Calculated properties

We ran r2SCAN+U+rVV10 on Cl6LiRbV [P312, trigonal] and found that its conduction-band density-of-states effective mass is 11 m_e, its conduction band effective density of states Nc at 300 K is 9.1e+20 per cm³, its E(next same-spin CB) − E(lowest CB) is 0.00 eV, its opposite-spin CB edge relative to the overall CB minimum is 0.86 eV, its mh* is 7.5 m_e and its mh* (DOS) is 5.7 m_e.
We ran r2SCAN+rVV10 shifted to the HSE06 gap on C6H3Cl2OTl [P2_1/c, monoclinic] and found that its threshold energy for direct absorption of 1 per micrometer is 3.93 eV, its calculated energy difference ΔE (absorption onset minus band gap) is 0.15 eV, its threshold energy for direct absorption of 10 per micrometer is 4.09 eV, its α_dir(589 nm) is 0.00 per μm and its ideal solar cell efficiency for a 0.5 μm thick absorber with direct absorption only is 0.1 %.
We ran DFT (r2SCAN) on AuGaOY4 [Cmcm, orthorhombic] and found that its reflectivity (450 nm) is 48 %, its reflectivity (550 nm) is 52 %, its reflectivity (633 nm) is 54 % and its reflectivity (650 nm) is 53 %.
We ran DFT (r2SCAN) on Rb3Tl3PbO8 [R-3m] and found that its m* of holes parallel to the (001) plane is 2.2 m_e and its hole mass parallel to the c-axis is 7.4 m_e.
When AgPd14Rh [Amm2, orthorhombic] is calculated with hybrid DFT (HSE06), the calculated E_gap is 0.00 eV.
When AlSi2Te6 [C2/c, monoclinic] is calculated with r2SCAN+rVV10, the volume is 32.9 Å^3/atom.
When Y2IrGa [P21/m] is calculated with DFT (r2SCAN), the per-atom electron population of the occupied Y(4d) states is 2.0, the occupied Y 4d band centre relative to EF is -2.08 eV, the per-atom electron population of the occupied Ir(5d) states is 8.1, the occupied Ir 5d band centre relative to EF is -2.52 eV, the per-atom electron population of the occupied Ga(4s) states is 1.2 and the occupied Ga 4s band centre relative to EF is -6.51 eV.
We ran r2SCAN+rVV10 on Cs2ThSe3 [C2/m] and found that its average QTAIM charge of Cs is 0.77 e, its average QTAIM charge of Th is 2.25 e and its average QTAIM charge of Se is -1.27 e.
When CaInRh [P-62m, hexagonal] is calculated with DFT (r2SCAN), the calculated E_gap is 0.00 eV.
We ran DFT (r2SCAN) on CrAsTe [Pca21] and found that its ⟨μ_spin(Cr)⟩ including induced moments is 3 μB.
We ran DFT (r2SCAN) on Ag2CuMg4 [R-3m, rhombohedral] and found that its real part ε1 of the complex permittivity for 633 nm light is -13 and its dielectric loss factor ε″ at 633 nm wavelength is 11.
We ran r2SCAN+rVV10 on La6Se5 [C2/m, monoclinic] and found that its density of states at the Fermi level is 0.61 per eV per atom.
When AcF4Tl [I4_1/amd, tetragonal] is calculated with DFT (r2SCAN), the electron eff. mass (ab plane) is 0.67 m_e and the electron effective mass me* along the c direction is 1.0 m_e.
We ran r2SCAN + SOC on FrO4Re [I4_1/a, tetragonal] and found that its spin-splitting energy ΔE (VB) is 0.00 meV, its spin-splitting parameter α of the valence band is 0.00 eV Å, its spin-orbit-induced spin splitting in the conduction band is 0.00 meV and its SOC-induced spin-splitting parameter α (conduction band) is 0.00 eV Å.
We ran hybrid DFT (HSE06) on ethylene glycol (C2H6O2) and found that its calculated minimum vertical gap between the valence and conduction bands is 7.51 eV and its calculated band-gap energy (incl. SOC) is 7.44 eV.
We ran r2SCAN + SOC on FIK [I4/mmm, tetragonal] and found that its spin-splitting energy ΔE (VB) is 0.00 meV, its spin-splitting parameter α of the valence band is 0.00 eV Å, its spin-orbit-induced spin splitting in the conduction band is 0.00 meV and its SOC-induced spin-splitting parameter α (conduction band) is 0.00 eV Å.
When F8Mn3 [Cc, monoclinic] is calculated with r2SCAN+U+rVV10, the bulk modulus B0 is 30 GPa.
We ran hybrid DFT (HSE06) on iron thiogallate [I-42m, tetragonal] and found that its calculated minimum vertical gap between the valence and conduction bands is 2.82 eV.
We ran r2SCAN+rVV10 on C6H6BNO4 [P2_1/c, monoclinic] and found that its formation energy from the elements is -0.46 eV/atom.
We ran DFT (r2SCAN) on Co2MnNNi [P4/mmm, tetragonal] and found that its volume is 10.6 Å^3/atom.
We ran hybrid DFT (HSE06) on Cl8Na6Pd [Fm-3m, cubic] and found that its calculated minimum vertical gap between the valence and conduction bands is 2.68 eV.
We ran r2SCAN+rVV10 on AgBa2CuP2 [P-6m2, hexagonal] and found that its per-atom electron population of the occupied Ba(5p) states is 6.0, its occupied Ba 5p band centre relative to EF is -13.85 eV, its per-atom electron population of the occupied Cu(3d) states is 9.8, its occupied Cu 3d band centre relative to EF is -3.17 eV, its per-atom electron population of the occupied Ag(4d) states is 9.8 and its occupied Ag 4d band centre relative to EF is -5.49 eV.
We ran DFT (r2SCAN) on AsIrO6Zn [P-31c, trigonal] and found that its maximum spin moment within an atomic sphere is 0.73 μB.
When HfRh2Zn [Fm-3m, cubic] is calculated with DFT (r2SCAN), the formation energy from the elements is -0.90 eV/atom.
When AgPd4Sb [C2/m, monoclinic] is calculated with DFT (r2SCAN), the average QTAIM charge of Pd is -0.18 e, the average QTAIM charge of Ag is 0.10 e and the average QTAIM charge of Sb is 0.61 e.
When wurtzite mercury telluride [P6_3mc, hexagonal] is calculated with r2SCAN+rVV10, the ε″ (interband, 0.5 eV) is 3.7, the ε″ (interband, 0.75 eV) is 3.6, the ε″ (interband, 1 eV) is 3.5, the ε″ (interband, 1.25 eV) is 3.6, the ε″ (interband, 1.5 eV) is 3.9 and the ε″ (interband, 2 eV) is 6.9.
When Co2CuGeSn [Pmma, orthorhombic] is calculated with DFT (r2SCAN), the per-atom electron population of the occupied Sn(5p) states is 2.8, the occupied Sn 5p band centre relative to EF is -4.10 eV, the per-atom electron population of the occupied Ge(4s) states is 1.5, the occupied Ge 4s band centre relative to EF is -9.34 eV, the per-atom electron population of the occupied Ge(4p) states is 3.0 and the occupied Ge 4p band centre relative to EF is -4.11 eV.
We ran DFT (r2SCAN) on BiIrMg2 [P4/mmm, tetragonal] and found that its lightness (L*) is 83, its color coordinate a* is 2, its b* is 2 and its colour coordinate C* (CIELAB) is 3.
We ran r2SCAN+U shifted to the HSE06 gap on iron phosphate [P2_1/c, monoclinic] and found that its n∞ is 1.57, its ε∞ is 2.45, its 589 nm refractive index is 1.60, its long-wavelength birefringence is 0.009, its birefringence Δn at 589 nm is 0.011 and its Abbe number Vd is 22. In experiments on FePO4 (phase not stated), the refractive index is 1.75 (at 589 nm, middle principal value).
When Pt7Sn3 [C2/m, monoclinic] is calculated with DFT (r2SCAN), the ε″ (interband, 3 eV) is 17 and the ε″ (interband, 5 eV) is 8.5.
We ran r2SCAN+U+rVV10 on Mn3VI8 [R-3m] and found that its volume is 33.8 Å^3/atom.
We ran DFT (r2SCAN) on ZrIr3Al2 [P4/mmm] and found that its ε″ (interband, 0.5 eV) is 25, its ε″ (interband, 0.75 eV) is 12, its ε″ (interband, 1 eV) is 6.6, its ε″ (interband, 1.25 eV) is 5.3, its ε″ (interband, 1.5 eV) is 7.1 and its ε″ (interband, 2 eV) is 14.